First-principles data

crystal & space group & case & theory & remark & mean electron mass [m_e] \\
\hline
orthorhombic Si$_{2}$CN$_{4}$ & Aea2 & - & DFT-PBEsol & - & 1.01 \\
rhombohedral Ga$_{4}$AlBN$_{6}$ & R3 & - & DFT-PBEsol & - & 0.26 \\
tetragonal SrCu$_{2}$O$_{2}$ & I4$_{1}$/amd & -1% biaxial strain in the (100) plane & HLE16 & - & 0.81 \\
rhombohedral Ag$_{2}$TeI$_{6}$ & R-3 & - & DFT (LDA) & doubtful & 0.67 \\
monoclinic LiSb$_{3}$O$_{8}$ & P2$_{1}$/c & - & DFT-PBEsol & - & 0.29 \\
trigonal CaCu$_{2}$Se$_{2}$ & P-3m1 & - & PBEsol+D3(BJ) & - & 0.12 \\
rhombohedral YCuF$_{6}$ & R-3m & - & DFT-r2SCAN & doubtful & 1.11 \\
orthorhombic AgHgSI & Pmma & +0.8% biaxial strain in the (001) plane & DFT-PBEsol & doubtful: it relaxed to a cell whose proportions differ from the given one's by over 8% & 0.29 \\
BaSrTiSe4 & P21/m & - & vdW-DF3-opt1 & - & 1.31 \\
orthorhombic Mg$_{2}$NbN$_{3}$ & Cmce & - & DFT-r2SCAN & - & 0.82 \\
monoclinic Mg$_{2}$HgZnTe$_{4}$ & Cm & - & DFT (LDA) & - & 0.09 \\
rhombohedral LaInS$_{2}$ & R-3m & - & AM05 & - & 1.31 \\